DFT results

compound, space group, method, elastic constant C44 [GPa], Voigt-Reuss-Hill Poisson ratio ν_VRH, polycrystalline longitudinal sound velocity [km/s], vt (polycrystal) [km/s], Debye temperature from elastic wave velocities [K]
TiIrAl3, "P3m1, #156", PET-MAD-S 1.6 (machine-learned potential), 48.74, 0.311, 5.510, 2.885, 373.1
Ti5MoSi2, "P-4m2, #115", PET-MAD-S 1.6 (machine-learned potential), 66.78, 0.281, 6.570, 3.625, 486.9